Task: estimate the transition-state theory on r2SCAN+rVV10 result for the reaction O-H* + Hf(NO3)4 → O-Hf(NO3)3* + HNO3 at a full inhibitor layer of (dimethylamino)trimethylsilane (bound by SiMe3(NMe2) + H* → SiC3H9* + C2H7N; 2.5 per nm²), less one molecule per cell, on a-HfO$_2$ (6.7 OH/nm²) (at a gas pressure of 10 Pa, in a 1.19 nm² simulation cell) (remark: not checked against measurements; from a constrained structure, not a true saddle; one patch of a glass that a learned potential made; the true top may be higher; with estimated vibrations).
Answer: Arrhenius activation energy referenced to the adsorbed state at 250 °C 1.40 eV, log10 of the frequency factor for reaction of the adsorbed molecule in s⁻¹ at 250 °C 13.9, base-10 logarithm of the unimolecular rate constant from the adsorbed state in s⁻¹ at 250 °C 0.4 and log10 of the reactive sticking probability at 250 °C -0.2

Task: estimate the ωB97M-V//r2SCAN+rVV10 result for the reaction Ru(EtCp)* + H2 → RuH* + EtCpH on methylated amorphous SiO2 (a model of SiOCH), with 2.8 Si-CH3 and 1.4 OH per nm², carrying the product of O-H* + Ru(EtCp)(NC4H4) → O-Ru(EtCp)* + pyrrole (supercell area of 1.45 nm²) (remark: not checked against measurements; from a constrained structure, not a true saddle; one patch of a glass that a learned potential made; the adsorbed and transition states count from slightly different forms of the surface; the reference surface relaxed to a lower form; the slab may have a lower form).
Answer: activation barrier relative to the adsorbed state 1.32 eV

Q: What does optB88-vdW//r2SCAN+rVV10 give for an inhibitor layer of phenol (bound by phenol → C6H5O* + ½ H2) on clean (100) surface of TiN (supercell area of 1.78 nm²) (remark: r2SCAN+rVV10 missed its lab check on layers' densities and losses; its electronic state is in doubt)?
A: The reaction energy per newly adsorbed molecule as the surface density rises from 0 to 0.6 molecules/nm² is -1.84 eV.

Task: estimate the transition-state theory on optB88-vdW//r2SCAN+rVV10 result for tetrakis(dimethylamido)hafnium adsorbed on a full inhibitor layer of butanethiol (bound by BuSH → C4H9S* + ½ H2; 5.3 per nm²), less one molecule per cell, on W(110), with half a layer of O in threefold hollows (2×1) (1.70 nm² cell) (remark: not checked against measurements; the reference layer relaxed to a lower form; with estimated vibrations).
Answer: log10 of the first-order rate constant for molecular desorption in s⁻¹ at 150 °C 10.4 and log10 of the first-order rate constant for molecular desorption in s⁻¹ at 250 °C 12.1